DFT results

When AlCo4W (space group F-43m, cubic) is calculated with DFT-PBEsol (remark: without LO-TO splitting), the highest Γ-point phonon frequency is 432 cm^-1.
We ran PET-OMAD-S (machine-learned potential) on Zn3PbSSe3 (space group P3m1, trigonal) (remark: without LO-TO splitting) and found that its highest Γ-point phonon frequency is 234 cm^-1.
When Ti2U (space group Fd-3m, cubic) is calculated with SevenNet-l3i5 (machine-learned potential) (remark: without LO-TO splitting), the highest Γ-point phonon frequency is 188 cm^-1.
We ran PET-OMat-S (machine-learned potential) on Pb2Si7C (space group R3m, rhombohedral) (remark: without LO-TO splitting) and found that its highest Γ-point phonon frequency is 713 cm^-1.
When CaNa2I4 (space group C2/m) is calculated with DFT-PBEsol (remark: without LO-TO splitting), the highest Γ-point phonon frequency is 196 cm^-1.
When Ag5Ti2 (space group R-3m, rhombohedral) is calculated with MACE-MPA-0 (machine-learned potential) (remark: without LO-TO splitting), the highest Γ-point phonon frequency is 256 cm^-1.
We ran SevenNet-0 (machine-learned potential) on Hf5C4N (space group R-3m) (remark: without LO-TO splitting) and found that its highest Γ-point phonon frequency is 649 cm^-1.
We ran PET-OMat-S+D3(BJ) (machine-learned potential) on C8H12O4 (space group P-1, triclinic) (pressure: 2 GPa) (remark: without LO-TO splitting) and found that its highest Γ-point phonon frequency is 3486 cm^-1.
We ran DFT (r2SCAN) on Al2Ir3Mn (space group P4/mmm, tetragonal) (remark: not the ground state; without LO-TO splitting) and found that its highest Γ-point phonon frequency is 416 cm^-1.
When Rh2Cr (space group I4/mmm, tetragonal) is calculated with DFT-PBEsol (remark: without LO-TO splitting), the highest Γ-point phonon frequency is 288 cm^-1.
When Ba2Ti2O5 (space group Pmmm) is calculated with MACE-MPA-0 (machine-learned potential) (remark: without LO-TO splitting), the highest Γ-point phonon frequency is 467 cm^-1.
When BeMgLi2N2 (space group R3m, rhombohedral) is calculated with PET-OMat-S (machine-learned potential) (remark: without LO-TO splitting), the highest Γ-point phonon frequency is 740 cm^-1.
We ran PET-OMat-S (machine-learned potential) on AlNiTi (space group P63/mmc, hexagonal) (remark: without LO-TO splitting) and found that its highest Γ-point phonon frequency is 348 cm^-1.
When Ni5PdFe4Mn2 (space group Pmm2, orthorhombic) is calculated with PET-OMat-S (machine-learned potential) (remark: without LO-TO splitting), the highest Γ-point phonon frequency is 272 cm^-1.
We ran MACE-MPA-0 (machine-learned potential) on In6Ag2AuPd (space group P2, monoclinic) (remark: without LO-TO splitting) and found that its highest Γ-point phonon frequency is 148 cm^-1.
We ran PET-OMAD-S (machine-learned potential) on Sn4Cu2Pd (space group C2/m, monoclinic) (remark: without LO-TO splitting) and found that its highest Γ-point phonon frequency is 195 cm^-1.